{"compound": "C20H24Cl4N2O4Pd", "space_group": "P-1", "method": "r²SCAN + spin-orbit coupling", "spin splitting ΔE_VB [meV]": 0.00, "α (VB spin splitting) [eV Å]": 0.00, "magnitude of the conduction-band spin splitting [meV]": 0.00, "conduction-band spin-splitting coefficient α [eV Å]": 0.00}
{"compound": "Rh2K3Cl9", "space_group": "P63/mmc", "method": "r²SCAN + spin-orbit coupling", "spin splitting ΔE_VB [meV]": 0.00, "α (VB spin splitting) [eV Å]": 0.00, "magnitude of the conduction-band spin splitting [meV]": 0.00, "conduction-band spin-splitting coefficient α [eV Å]": 0.00}
{"compound": "C14H8Cl5O3PS", "space_group": "P-1", "method": "r²SCAN + spin-orbit coupling", "spin splitting ΔE_VB [meV]": 0.00, "α (VB spin splitting) [eV Å]": 0.00, "magnitude of the conduction-band spin splitting [meV]": 0.00, "conduction-band spin-splitting coefficient α [eV Å]": 0.00}
{"compound": "Cd2GeBr6", "space_group": "P-31m", "method": "r²SCAN + spin-orbit coupling", "spin splitting ΔE_VB [meV]": 0.00, "α (VB spin splitting) [eV Å]": 0.00, "magnitude of the conduction-band spin splitting [meV]": 0.00, "conduction-band spin-splitting coefficient α [eV Å]": 0.00}
{"compound": "calcium nitride chloride", "space_group": "R-3m", "method": "r²SCAN + spin-orbit coupling", "spin splitting ΔE_VB [meV]": 0.00, "α (VB spin splitting) [eV Å]": 0.00, "magnitude of the conduction-band spin splitting [meV]": 0.00, "conduction-band spin-splitting coefficient α [eV Å]": 0.00}
{"compound": "spinel Rh2MgO4", "method": "r²SCAN + spin-orbit coupling", "spin splitting ΔE_VB [meV]": 0.00, "α (VB spin splitting) [eV Å]": 0.00, "magnitude of the conduction-band spin splitting [meV]": 0.00, "conduction-band spin-splitting coefficient α [eV Å]": 0.00}
{"compound": "HgCu2O4", "space_group": "I41/a", "method": "r²SCAN + spin-orbit coupling", "spin splitting ΔE_VB [meV]": 0.00, "α (VB spin splitting) [eV Å]": 0.00, "magnitude of the conduction-band spin splitting [meV]": 0.00, "conduction-band spin-splitting coefficient α [eV Å]": 0.00}
{"compound": "HgPoI", "space_group": "C2/m", "method": "r²SCAN + spin-orbit coupling", "spin splitting ΔE_VB [meV]": 0.00, "α (VB spin splitting) [eV Å]": 0.00, "magnitude of the conduction-band spin splitting [meV]": 0.00, "conduction-band spin-splitting coefficient α [eV Å]": 0.00}